crystal & symmetry & system & functional & remark & surface energy [J m-2] \\
\hline
HfMoN2 & Pnma & (010) surface, 7.5 Å film & GGA-PBEsol & - & 2.55 \\
NiAsS & Pca21 & (100) surface, 8.4 Å film & r2SCAN+SOC & doubtful: it includes the strain energy of another functional's geometry & 0.47 \\
(001) VNb$_2$C$_2$ surface & C2/m & 22.1 Å thick & HISS & doubtful: it includes the strain energy of another functional's geometry & 2.83 \\
(100) Ag$_3$AsS$_4$ surface & Pmn2$_1$ & 15.5 Å thick & HSE06 & - & 0.23 \\
Mg6RhAg & I4/mmm & (100) surface, 4.6 Å film & r²SCAN & - & 0.96 \\
(001) Pd$_2$Ca$_5$ surface & C2/c & 11.3 Å thick & HSE06 & doubtful: it includes the strain energy of another functional's geometry & 0.69 \\
(110) AlNi$_2$Nb surface & P4/mmm & 13.7 Å thick & HISS & doubtful: it includes the strain energy of another functional's geometry & 2.20 \\
(001) Ni$_2$Pt$_2$CoMn surface & P2/m & 12.7 Å thick & SevenNet-0 (machine-learned potential) & - & 1.12 \\
TmHg & Pm-3m & (110) surface, 5.2 Å film & optPBE-vdW & doubtful: it includes the strain energy of another functional's geometry & 0.82 \\
(110) AlAgYLa surface & P4mm & 7.6 Å thick & r²SCAN & - & 1.02 \\
(010) ordered Ta$_{0.5}$Nb$_{0.5}$Mo surface & Cmm2 & 6.9 Å thick & MACE-MPA-0 (machine-learned potential) & - & 2.54 \\
(010) ordered AgTe$_{0.5}$SSe$_{0.5}$ surface & Cmc2$_1$ & 8.4 Å thick & GGA-PBEsol & - & 0.11 \\
RbPS3 & Immm & (110) surface, 10.7 Å film & LDA & doubtful: it includes the strain energy of another functional's geometry & 0.13 \\
(100) ZnNiPtHf surface & I$\bar{4}$m2 & 7.9 Å thick & PET-OMat-S (machine-learned potential) & - & 1.69 \\
(10$\bar{1}$0) CuPd$_2$Pt$_3$ surface & P$\bar{3}$m1 & 9.4 Å thick & MACE-MPA-0 (machine-learned potential) & - & 1.81 \\
(101) Hg$_2$SiS$_4$ surface & I$\bar{4}$2m & 5.0 Å thick & PET-OMat-S (machine-learned potential) & - & 0.06 \\
(100) IrNbSr surface & P4/nmm & 6.8 Å thick & LDA & doubtful: it includes the strain energy of another functional's geometry & 1.72 \\
Sc5Ir4Ga & P4/mmm & (110) surface, 6.8 Å film & GGA-PBEsol & - & 1.79 \\
(001) SnZr$_2$ surface & Pnma & 9.1 Å thick & PET-MAD-S 1.6 (machine-learned potential) & - & 1.80 \\
(10$\bar{1}$0) Ni$_5$Pd surface & P$\bar{3}$m1 & 11.0 Å thick & r²SCAN & - & 2.00 \\
(110) AlZnPtRu surface & F$\bar{4}$3m & 17.0 Å thick & HSE06 & doubtful: it includes the strain energy of another functional's geometry & 2.14 \\
(010) MnOF$_2$ surface & P2$_1$/c & 9.8 Å thick & SevenNet-0 (machine-learned potential) & - & 0.37 \\
(11$\bar{2}$0) Pd$_2$BaGe surface & P6$_3$/mmc & 8.8 Å thick & vdW-DF3-opt1 & doubtful: it includes the strain energy of another functional's geometry & 1.00 \\
(010) double perovskite TiNiLa$_2$O$_6$ surface & - & 8.3 Å thick & WC & doubtful: it includes the strain energy of another functional's geometry & 1.33 \\
(100) ordered Cd$_{0.6}$Hg$_{0.4}$Se$_{0.2}$Te$_{0.8}$ surface & Imm2 & 4.6 Å thick & HSE06 & - & 0.15 \\
(100) Ru$_6$Mo surface & C2/m & 8.4 Å thick & GGA-PBEsol & - & 3.37 \\
(100) Al$_2$Ir$_2$La surface & P4/nmm & 8.5 Å thick & r²SCAN & - & 1.63 \\
(100) CoY$_3$ surface & Pnma & 3.4 Å thick & MACE-MPA-0 (machine-learned potential) & - & 1.00 \\
(11$\bar{2}$0) CuAg$_3$ surface & R$\bar{3}$m & 12.7 Å thick & EAM (force field) & - & 1.02 \\
(110) NiPt$_4$Fe$_5$ surface & Pmmm & 8.6 Å thick & PET-OMat-S (machine-learned potential) & - & 1.81 \\
(100) ordered Ga$_{0.6}$Al$_{0.4}$P surface & C2 & 4.3 Å thick & LDA & doubtful: it includes the strain energy of another functional's geometry & 1.60 \\
(100) Au$_3$Pd$_4$Sc surface & I4/mmm & 10.2 Å thick & GGA-PBEsol & - & 1.61 \\